Formula	Symmetry	Case	Functional	Remark	Result
polar orthorhombic (Pca21) HfO₂ with Ce on 6.25% of the cation sites	-	single-domain (111) epitaxial film at +2% in-plane biaxial strain, single Hf₃₀Ce₂O₆₄ SQS, 1 ∥ long axis, 3 ∥ polarization defined relative to the fluorite phase	r2SCAN+rVV10	not checked against measurements	out-of-plane d33,f of a substrate-clamped film -1.50 pm/V
amorphous mixed oxide of indium, gallium and zinc in the atomic proportions 2:1:1	-	In atom (bonded to 6 O; to 5 O without the defect; 2.56 Å from the defect) at interstitial H (charge +1; as a hydroxyl; nearest metals Zn at 2.5 Å, In at 2.6 Å, In at 2.7 Å, In at 2.9 Å and In at 3.2 Å)	r2SCAN	such values missed their lab check, which had only other elements; a learned potential made the glass	¹¹⁵In NQCC (C_Q) 236 MHz; η_Q 0.23
interstitial H near the pseudomorphic Al₀.₂₅Ga₀.₇₅N/GaN(0001) interface	-	5.0 Å into the Al0.25Ga0.75N from interface 1, the Ga face, (0001), of GaN against Al0.25Ga0.75N, bonded to 1 Ga + 1 N at charge +1, bonded to 1 Al + 2 Ga at charge -1, Fermi level at the VBM of GaN, against H2 molecules	r2SCAN	one site in one model; not checked against measurements	formation energy of the +1 charge state -0.08 eV; formation energy of the 0 charge state 2.92 eV; formation energy of the -1 charge state 4.36 eV
gaseous CH2(SiMe3)2	-	name: bis(trimethylsilyl)methane	r2SCAN-D4//ωB97X-D3(BJ)	-	ionization energy (adiabatic) 8.35 eV
monoclinic hafnium oxide	P2₁/c	C-for-O substitution (CO), O site, CN = 3 (Hf), d_avg = 2.08 Å, M = 1 μB (q = +3), 0 μB (q = +2)	HSE06	it has rearranged away from the named sites; one charge is never the lowest (negative U); the spin is unsure; the host also self-traps holes; such energies were too low in their lab check	E_em for hole capture at q = +2 (vertical, if radiative) 1.80 eV; vertical valence-band-to-defect transition energy, initial charge +3 4.11 eV
N–N pair (neutral atoms, isolated)	-	pair energy minus the sum of the isolated-atom energies, lowest state found	scalar-relativistic ωB97M-V	not checked against measurements	interaction potential at an internuclear distance of 0.25 Å 761.1 eV; interaction potential at an internuclear distance of 0.3 Å 519.5 eV; interaction potential at an internuclear distance of 0.35 Å 374.2 eV; interaction potential at an internuclear distance of 0.4 Å 274.0 eV; interaction potential at an internuclear distance of 0.45 Å 196.9 eV; interaction potential at an internuclear distance of 0.5 Å 138.3 eV
cubic copper	Fm3̄m	atomic Cl_ads on the (111) face, non-reconstructed (332) vicinal, 11.7 Å terraces separated by close-packed type-B steps with triangular microfacets, Cl occupying fcc step sites 7.6 Å apart along the step, each binding 2 Cu on the step edge and 1 in the terrace	PBEsol	converged only to about 0.04 eV	change in work function (Φ − Φ_clean) 0.17 eV
aluminum- and yttrium-doped Pca2_1 Hf₀.₅Zr₀.₅O₂ with the two dopants on 3.12% and 3.12% of the cation sites respectively and 1.56% of the O sites vacant for charge compensation	-	relaxed lattice parameters and positions (zero stress), one Hf₁₅Zr₁₅AlYO₆₃ SQS, no configurational averaging	r2SCAN+rVV10	not checked against measurements	average high-frequency dielectric constant ε_∞ 4.78
O⁻ + NbOF⁺ ion-pair channel of gas-phase NbO₂F under electron impact	-	-	PBE0-D3(BJ)//ωB97X-D3(BJ)	not checked against measurements	thermodynamic energy threshold E_thr at 0 K 13.26 eV
the gas-phase dissociative electron attachment e⁻ + SbFCl2 → SbFCl⁻ + Cl	-	-	ωB97M-V//ωB97X-D3(BJ)	not checked against measurements; a ground state's spin is unsure	thermodynamic energy threshold E_thr at 0 K 1.81 eV
MoO₂Cl₂ + SiHCl₃ → MoO₂(SiCl₃)Cl + HCl silylation transition state in the gas phase	-	via the spin-singlet route	ωB97X-D3(BJ)	-	length of the Mo-Cl bond being cleaved 2.55 angstrom; Mayer bond order (MBO) of the Mo–Cl bond being broken 0.55; length of the H-Si bond being cleaved 1.92 angstrom; Mayer bond order (MBO) of the H–Si bond being broken 0.18; r_Mo–Si (forming bond) 2.70 angstrom; Mayer bond order (MBO) of the Mo–Si bond being formed 0.64
cyclo[C(CH2CH3)CH2CH2CHCHCH] adsorbed on Mo(111)	-	-	rev-vdW-DF2	this method missed its lab check on binding energies	harmonic Gibbs free energy of adsorption at 10 Pa and 200 °C -1.21 eV; harmonic Gibbs free energy of adsorption at 10 Pa and 300 °C -0.91 eV; harmonic Gibbs free energy of adsorption at 10 Pa and 400 °C -0.61 eV
bare wurtzite ZnO(10-10)	-	surface Zn atom (bonded to 3 O, and to Cl of the adsorbate; level with the adsorbate-free surface's top heavy atom; one of 4 alike) beside the adsorbed product of the step HfCl4 → HfCl3* + Cl*, coverage 0.75 per nm²	HSE06 ΔSCF on r2SCAN+rVV10 geometries	its lab check passed, but had no case like this; the product may have lower forms	ΔE_B(Zn 2p3/2) relative to the substrate line 0.41 eV
amorphous mixed oxide of indium, gallium and zinc in the atomic proportions 1:1:4	-	O atom (bonded to 1 In and 3 Zn; 2.67 Å from the defect) (the higher in shift of 2 such) at an O vacancy holding one H (charge -1; as H on metal; the missing O was bonded to 4 Zn; nearest metals Zn at 1.5 Å, Zn at 1.7 Å, In at 2.1 Å, Zn at 2.7 Å and Zn at 3.3 Å)	r2SCAN	not checked against measurements; a learned potential made the glass; it may ionize in a larger cell; metals trap two of the electrons, and in HSE06 such forms are almost never as stable as charge +1; without the cell's charged background, about 0.2 eV higher per unit of positive charge; with the core hole its sign may differ	initial-state O 1s core-level binding energy shift relative to the O average in the defect-free film -0.11 eV; initial-state contribution to the O 1s binding energy shift, referenced to the same atom with no defect present -0.08 eV
gas-phase reaction e + SiF₃(OH) → SiF₂(OH) + F⁺ + 2e	-	-	r2SCAN-D4//ωB97X-D3(BJ)	not checked against measurements	thermodynamic energy threshold E_thr at 0 K 24.37 eV
surface decomposition of CH₃CH₂CH₂* to CH₃CHCH₂* + H* on the Si termination of NbSi₂(101̄2)	-	-	harmonic transition-state theory on rev-vdW-DF2	this method missed its lab check on barriers	log10 of the forward rate constant in s⁻¹ at 200 °C -0.4; log10 of the forward rate constant in s⁻¹ at 300 °C 1.9; log10 of the forward rate constant in s⁻¹ at 400 °C 3.6; base-10 logarithm of the per-site reverse rate constant in s⁻¹ at 300 °C and unit coverages 3.6